With PET-OMat-S (machine-learned potential), we obtain for ScTaB2 (Pmn21) (+1.5% biaxial strain in the (010) plane, other dimensions held) a ΔE vs. the undeformed cell of 8.081 meV per atom and a mean biaxial stress (tension positive) of 6.800 GPa.

With DFT (LDA), we obtain for TaNbAsP (Imm2) (-0.5% biaxial strain in the (100) plane) a ΔE vs. the undeformed cell of 0.873 meV per atom and a mean biaxial stress (tension positive) of -1.653 GPa.

Calculations on CuInPI (I212121) (+3% shear strain between [010] and [001]) with MACE-MPA-0 (machine-learned potential) yield a ΔE vs. the undeformed cell of 1.076 meV per atom and a τ_shear of 0.413 GPa.

With SevenNet-0 (machine-learned potential), we obtain for In6Se7 (P21/m) (-1% uniaxial strain along [100]) a ΔE vs. the undeformed cell of 0.322 meV per atom and a uniaxial tensile stress (negative in compression) of -0.373 GPa.

With PET-OMAD-S (machine-learned potential), we obtain for TaWMo6 (Pm) (+1% biaxial strain in the (001) plane, other dimensions held) a ΔE vs. the undeformed cell of 5.356 meV per atom and a mean biaxial stress (tension positive) of 5.386 GPa.

With DFT-r2SCAN, we obtain for beta-tin nitride (+0.75% uniaxial strain along [0001]) a ΔE vs. the undeformed cell of 0.722 meV per atom and a uniaxial tensile stress (negative in compression) of 1.770 GPa.

Calculations on TiMoN (I-4m2) (-1.6% biaxial strain in the (001) plane) with PET-OMat-S (machine-learned potential) yield a ΔE vs. the undeformed cell of 7.056 meV per atom and a mean biaxial stress (tension positive) of -6.091 GPa.

Calculations on InAlP2 (P3m1) (+2% biaxial strain in the (11-20) plane) with DFT-PBEsol yield a ΔE vs. the undeformed cell of 8.255 meV per atom and a mean biaxial stress (tension positive) of 2.890 GPa.

Calculations on 3R-MoS2 (R3m) (+1.5% biaxial strain in the (0001) plane, other dimensions held) with SevenNet-l3i5+D3(BJ) (machine-learned potential) yield a ΔE vs. the undeformed cell of 6.581 meV per atom and a mean biaxial stress (tension positive) of 3.892 GPa.

Calculations on Lu2TaNbO8 (P2) (-1.2% biaxial strain in the (010) plane) with DFT-PBE (remark: doubtful) yield a ΔE vs. the undeformed cell of 3.602 meV per atom.

Calculations on A15 V3Ga (Pm-3n) (+1.12% shear strain between [110] and [001]) with CHGNet 0.3.0 (machine-learned potential) yield a ΔE vs. the undeformed cell of 0.142 meV per atom and a τ_shear of 0.325 GPa.

Calculations on sodium germanate (Na2GeO3) (Cmc21) (+1.5% biaxial strain in the (001) plane) with PET-OMat-S (machine-learned potential) yield a ΔE vs. the undeformed cell of 2.192 meV per atom and a mean biaxial stress (tension positive) of 1.590 GPa.